Simulation summary

DFT (LDA) predicts that CuSiAsTe (R3m) has a lowest q = 0 optical phonon frequency ν_opt (minus sign if imaginary) of 52.09 cm-1.

DFT (r2SCAN) predicts that Ni2Ti3Zn3 (P-62m) has a ΔHf of -0.31 eV/atom.

HSE06+D3(BJ) gives ZrTiTe4 (P2/m) (-3% uniaxial strain along [001]) a volume per atom of 25.6 Å³ per atom.

DFT-PBEsol predicts that Co2NiRu2 (P2/m) (-3% biaxial strain in the (001) plane) has a magnetic moment per atom of 0.70 μB per atom.

DFT (r2SCAN) gives HP-LaPdSn (+3% uniaxial strain along [11-20]) a lattice parameter a of 7.722 angstrom, a c of 4.169 angstrom, a volumetric mass density of 8.277 g/cc, an average nearest-neighbor distance ⟨dNN⟩ of 2.955 angstrom, a distance from lanthanum to the closest atom in its first coordination shell of 3.119 angstrom and a distance from La to its farthest first-shell neighbor of 3.524 angstrom.

OFR2 gives Cu2GaMn (Fm-3m) a magnetic moment per atom of 0.91 μB per atom.

DFT (r2SCAN) gives I6Na2PbSr (R3) a volumetric mass density of 4.351 g/cc, an average nearest-neighbor distance ⟨dNN⟩ of 3.195 angstrom, a lattice parameter a of 8.108 angstrom, a c of 22.16 angstrom and an avg. NN distance at the I site (4 neighbors) of 3.252 angstrom.

M06-SX predicts that AsCdGeP (I212121) has a calculated direct band gap of 1.204 eV.

r²SCAN+rVV10 predicts that SrIrIn2 (Cmcm) has an electronic DOS in a window of about ±0.4 eV centered on the Fermi energy of 0.481 states/eV per atom.

r²SCAN+D3(BJ) gives SeTeZr (P63mc) a lattice parameter a of 3.892 angstrom, a c of 13.20 angstrom, a volumetric mass density of 5.712 g/cc and an average nearest-neighbor distance ⟨dNN⟩ of 2.760 angstrom.

hybrid DFT (HSE06) gives Ca2S3Y (P-3m1) (+3% uniaxial strain along [0001]) a volume per atom of 22.4 Å³ per atom.

DFT (r2SCAN) gives NbPt8V (Cmmm) a volumetric mass density of 18.58 g/cc, an average nearest-neighbor distance ⟨dNN⟩ of 2.736 angstrom, a lattice parameter a of 3.893 angstrom, a b-axis length of 20.12 angstrom, a c of 3.890 angstrom and an avg. NN distance at the Pt site (12 neighbors) of 2.796 angstrom.

DFT-PBEsol gives Al2InN3 (P3m1) (+1% uniaxial strain along [0001]) an E_strained − E_unstrained of 1.238 meV/atom and a uniaxial stress (+ tensile, − compressive) of 3.422 GPa.

AM05 predicts that Ag5W (R32) has a lowest q = 0 optical phonon frequency ν_opt (minus sign if imaginary) of 69.08 cm-1.

DFT (r2SCAN) predicts that Ga2MgSe3Te (P1) has an εs of 9.2.

hybrid DFT (HSE06) gives Zr2As (I4/mmm) (at 16 GPa) a lowest q = 0 optical phonon frequency ν_opt (minus sign if imaginary) of 109.8 cm-1.